Computed values

## InGaGeAs2 [Imm2]
r2SCAN+rVV10 results
bulk modulus: 66 GPa

## WMgHoLiN4 [Pc]
r2SCAN, harmonic results
lowest optical phonon at Γ (negative if imaginary) by r2SCAN: 82 cm⁻¹
highest phonon at Γ without the LO shift by r2SCAN: 892 cm⁻¹
lowest phonon among the waves that double the cell (negative if imaginary) by r2SCAN: 37 cm⁻¹
most imaginary phonon (negative, or 0 if there is none) by r2SCAN: 0 cm⁻¹
top of the phonon spectrum by r2SCAN: 918 cm⁻¹
mean phonon frequency by r2SCAN: 392 cm⁻¹

## MgZnSe2 [Pmn21], (010) surface
r2SCAN+rVV10 results
surface energy: 0.54 J/m2

## CdSiSb2 [I-42d]
HSE06 hybrid DFT results
formation energy: 0.00 eV/atom

## CaV2O5 [Pmmn]
r2SCAN+U results
density: 3.69 g/cm³
energy above competing phases: -16 meV/atom

## ZnMoO4 [I-4], (301) surface
r2SCAN meta-GGA results
surface energy: 0.41 J/m2

## aluminum orthoniobate [I41md]
r2SCANh results
net magnetic moment: 0.00 μB/atom

## BiScBa3Sb2 [C2/m]
r2SCAN meta-GGA results
density: 5.06 g/cm³
energy above competing phases: 44 meV/atom
cohesive energy: 3.68 eV/atom